Simulation summary

1. ordered Hf₀.₅Ti₀.₅S₂ (P2₁/m): WC (remark: doubtful: it includes the strain energy of another functional's geometry) formation energy -1.52 eV/atom
2. BaS₄Sc₂Zr (C2/m): PBE formation energy -1.71 eV/atom
3. ordered HgSe₀.₅Te₀.₅ (P3m1): PBEsol formation energy -0.15 eV/atom
4. HfO₅W (Pmn2₁): LDA (remark: doubtful: it includes the strain energy of another functional's geometry) formation energy -2.98 eV/atom